First-principles data

crystal, symmetry, method, calculated minimum vertical band gap [eV], experimental value
ordered Mo₀.₅W₀.₅Te₂, "P6̄m2, no. 187", LDA, 0.912, -
wurtzite AlAs, P63mc, GW (G0W0@PBE), 2.574, AlAs (F-43m): smallest direct gap 3.0 eV (approximate)